First-principles data

When Au6 Si1 Sr2 (space group Fm-3m) is calculated with r2SCAN, the volume-specific absorption cross-section σ$_{abs}$/V of a small sphere in H₂O (400–700 nm) is 22 μm²/μm³ and the volume-specific absorption cross-section σ$_{abs}$/V of a small sphere in H₂O (700–1350 nm) is 4.6 μm²/μm³.